## intermetallic Zn<sub>4</sub>Al, (10-11) film, thickness ≈ 10 Å, indexed as {733} in the underlying cubic cell
HSE06 results
workfunction: 4.10 eV

## Ta2Cr2O11 in R-3m, sheet, 2 layers
N12-SX results
calculated smallest valence-to-conduction band gap at the same k-point: 3.249 eV

## trigonal LaCu<sub>2</sub>P<sub>2</sub> (lanthanum copper phosphide) in P-3m1, #164, (11-20) surface, 7.9 Å thick film
r2SCAN results
workfunction: 3.91 eV

## CuZnCdInS4 in I-4
r2SCAN results
bulk modulus: 71 GPa

## antifluorite magnesium methanide, substitutional Se on the C site, substitution level 1/16
PET-OMat-S (machine-learned potential) results
substitution energy: -0.96 eV

## tetragonal intermetallic HfZr<sub>2</sub>Ga<sub>2</sub> in P4/mbm, #127
PBEsol results
remark: without LO-TO splitting
ω<sub>max</sub>(Γ): 264 cm⁻¹

## tetragonal intermetallic Zr<sub>4</sub>CoNi in I422, #97
r2SCAN results
calculated energy band gap: 0.00 eV

## monoclinic Zn<sub>3</sub>Se<sub>2</sub>Te in Cc, #9, substitutional As on the Te site, dopant: As, 25%
LDA results
calculated widest band gap in the vicinity of the Fermi level: 0.884 eV
calculated gap between the highest occupied and lowest unoccupied levels: 0.000 eV

## trigonal Ca<sub>2</sub>OCl<sub>2</sub> in P-3m1, #164
HISS results
electron effective mass m*: 0.81 m0

## tetragonal HfTaSi (hafnium tantalum silicide) in P4/nmm, #129, (100) surface, 7.6 Å thick film
SCAN+rVV10 results
density of states within about 0.2 eV of the Fermi energy: 0.973 states/eV per atom

## double perovskite LiLa<sub>2</sub>RuO<sub>6</sub>, neutral vacant La site, calculated in a cell of 40 atoms
r2SCAN results
remark: not the ground state
total magnetization of the cell: 9 μ_B
max. atomic spin moment m<sub>s</sub>: 1.507 μ_B

## Ca3Zn4 in Immm
HSE06 results
mean atomic volume: 25.3 Å3/atom